{"compound": "ZnCdTe2", "space_group": "P-4m2", "system": "Hg substituting for Zn, 1 in 8", "method": "DFT (PBEsol)", "theoretical largest energy gap near the Fermi level [eV]": 0.964, "theoretical highest occupied to lowest unoccupied eigenvalue gap [eV]": 0.964}
{"compound": "rhombohedral Ca₂HfO₆Zr", "space_group": "No. 160", "method": "DFT (PBE)", "formation energy from the elements [eV/atom]": -3.25}
{"compound": "BrGe₂P", "system": "I replacing Br in a sheet, on 1 of 8 sublattice sites", "method": "DFT (PBE)", "remark": "doubtful", "ionization potential [eV]": 5.41}
{"compound": "monoclinic HfO2", "space_group": "P21/c", "system": "neutral O vacancy (3-fold site), 24-atom cell, O-rich", "method": "SevenNet-0 (machine-learned potential)", "E_f [eV]": 7.24}
{"compound": "4H-Ag", "system": "neutral Ag vacancy (site 2 of 2), 36-atom supercell", "method": "WC", "remark": "doubtful", "average DOS within approximately ±0.4 eV of the Fermi level [states/eV per atom]": 0.285}
{"compound": "rhombohedral CNVW", "space_group": "No. 160", "system": "(11-20) surface plane, 9.0 Å thick film", "method": "MACE-MPA-0 (machine-learned potential)", "E_surf [J/m2]": 1.99}
{"compound": "monoclinic HfN₆Nb₅", "space_group": "No. 12", "method": "DFT (PBE)", "mean Nb–neighbor distance (6 nearest neighbors) [angstrom]": 2.237}
{"compound": "hexagonal CCs₂GeS", "space_group": "No. 187", "system": "(11-20) surface plane, 5.3 Å thick film", "method": "PBE+D3(BJ)", "remark": "doubtful", "average DOS within approximately ±0.2 eV of the Fermi level [states/eV per atom]": 1.047}
{"compound": "hexagonal CGe", "space_group": "No. 194", "system": "ultrathin sheet, 2-layer slab", "method": "rev-vdW-DF2", "ionization potential [eV]": 5.14}
{"compound": "monoclinic Cd₂MgO₆Zn₃", "space_group": "No. 5", "method": "r2SCAN+rVV10", "theoretical largest energy gap near the Fermi level [eV]": 0.900, "theoretical highest occupied to lowest unoccupied eigenvalue gap [eV]": 0.900}
{"compound": "monoclinic HgS₄Zn₃", "space_group": "No. 8", "method": "HSE06@PBE", "theoretical minimum vertical band gap [eV]": 2.109}
{"compound": "trigonal STeZn₂", "space_group": "No. 156", "system": "neutral Te-on-S antisite defect, 36-atom supercell", "method": "DFT (r2SCAN)", "theoretical largest energy gap near the Fermi level [eV]": 0.873, "theoretical highest occupied to lowest unoccupied eigenvalue gap [eV]": 0.873, "measured": "undoped ZnS0.5Te0.5 (alloy): band gap 2.36 eV"}